DFT results

With GGA-PBEsol, we obtain for ordered Ge0.25Si0.75O2 in Cmmm (+1.6% (001) biaxial strain) a static dielectric constant κ of 13. Calculations on Zr3Ge3N8 in R3 with GGA-PBE (remark: doubtful) yield a static dielectric constant κ of 23.